Calculated properties

Task: estimate the r2SCAN+rVV10 with HSE06 band edges result for PtSe2 on WTe2 (remark: this method failed a lab check: barrier for holes).
Answer: hole barrier from the lower sheet into the upper 0.990 eV

Q: What does r2SCAN with HSE06 band edges give for the interface between VSi2 and BP(110) (remark: this method failed a lab check: a barrier's change between two contacts on one III–V crystal; this method failed a lab check: a barrier's change between two nitrides or other such compounds on Si or Ge)?
A: The electron barrier is 1.19 eV and the hole barrier is 0.75 eV.

Task: estimate the r2SCAN with HSE06 band edges result for the interface between Dy and GaAs(001) (remark: this method failed a lab check: a barrier's change between two contacts on one III–V crystal; this method failed a lab check: a barrier's change between two nitrides or other such compounds on Si or Ge; 4f levels left out).
Answer: electron barrier 0.28 eV and hole barrier 0.94 eV
When Dy on GaAs is measured, the Schottky barrier for electrons is 0.85 eV (single crystal, (100) face, n-type, I-V).

Task: estimate the r2SCAN+rVV10 with HSE06 band edges result for the Sc2O3(110)–Ni(111) interface.
Answer: electron barrier 2.37 eV

Task: estimate the r2SCAN+rVV10 result for the RuAl(110) (Pm-3m)/YNi2(110) (Fd-3m) interface.
Answer: work of separation 3.96 J/m², shortest distance across 2.27 Å and contact potential 0.80 eV

Task: estimate the r2SCAN with HSE06 band edges result for a-ZrO2 covered by Nb3Ba (remark: a learned potential made the glass; doubtful).
Answer: hole barrier 4.354 eV

Task: estimate the r2SCAN result for the interface between TaPd3 and GaP(110).
Answer: interface energy 0.61 J/m²

Q: What does r2SCAN+rVV10 give for the TiC(100) (Fm-3m)/Nb(100) (Im-3m) interface?
A: The work of separation is 3.71 J/m², the shortest distance across is 2.23 Å and the contact potential is 0.87 eV.

Task: estimate the r2SCAN+rVV10 with HSE06 band edges result for the LaGaO3(001) (Pnma)/Dy2O3(110) (Ia-3) interface (remark: 4f levels left out).
Answer: valence offset (film less substrate) -0.31 eV and conduction offset (film less substrate) -0.30 eV

Q: What does r2SCAN+rVV10 with HSE06 band edges give for the AlSb(110) (F-43m)/GeO2(10-11) (P3121) interface?
A: The valence offset (film less substrate) is 4.21 eV and the conduction offset (film less substrate) is 0.33 eV.

Task: estimate the r2SCAN+rVV10 result for the YMg(110) (Pm-3m)/InAs(110) (F-43m) interface (remark: this method failed a lab check: work of separation).
Answer: work of separation 1.86 J/m²

Task: estimate the r2SCAN+rVV10 result for the Sr3GeO(100) (Pnma)/C(110) (Fd-3m) interface.
Answer: shortest distance across 2.71 Å